Calculated properties

Calculations on Y2Ni2O7 in Fd-3m with HSEsol yield an E_form of -2.18 eV/atom.

Calculations on Hf2ZrTcO in P4/mmm with GGA-PBEsol yield an E_form of -1.34 eV/atom.

Calculations on Y2Mn2O7 in Fd-3m with r2SCAN+U yield an E_form of -2.91 eV/atom.

Calculations on Ca3Ta2Si in P4/nmm with r²SCAN yield an E_form of -0.16 eV/atom.

Calculations on CuGeO3 in R-3 with r2SCAN+U yield an E_form of -1.43 eV/atom.

Calculations on TeS2 in R-3m with HSE06+D3 yield an E_form of 0.14 eV/atom.

Calculations on Cu9Al3Si in P-43m with r²SCAN yield an E_form of -0.17 eV/atom.

With r²SCAN, we obtain for MgNbB4 in Immm an E_form of -0.51 eV/atom.

With r²SCAN, we obtain for InGa3As4 in I-42m an E_form of -0.42 eV/atom.

Calculations on Y2O2Te in I4/mmm with HSE yield an E_form of -3.14 eV/atom.

Calculations on BaHfSe3 in Pbca with r²SCAN yield an E_form of -1.90 eV/atom.

Calculations on PbWSiN4 in P63 with r²SCAN yield an E_form of -0.53 eV/atom.